Calculated properties

crystal; space group; case; method; lowest optical phonon at the zone centre (negative if imaginary) [cm⁻¹]
monoclinic Zn₂Hg₂Se₃Te; Cm; under biaxial strain of +2.4% in the (001) plane; PET-MAD-S 1.6 (machine-learned potential); 21.12
tetragonal CdZnAg₂Au₄; I4/mmm; +3% uniaxial strain parallel to [110]; PET-MAD-S 1.6 (machine-learned potential); 47.18
tetragonal NbSrNO₂; I4cm; -0.5% uniaxial strain parallel to [110]; GGA-PBEsol; 94.02
InTe-II; -; applied [001]–[110] shear of +1.5%; GGA-PBEsol; 86.43
rhombohedral TlAsSe₂; R3m; with the lattice vectors of TlAsTe₂; GGA-PBEsol; -31.19
quaternary Heusler MnCoNiSn; F-43m; +1% biaxial strain in the (001) plane; MACE-MPA-0 (machine-learned potential); 166.3
tetragonal Pt₂ZrMgSr; I4̄m2; -; r²SCAN; 92.91
tetragonal NiCs₂Br₅; I4mm; -; r²SCAN; 32.79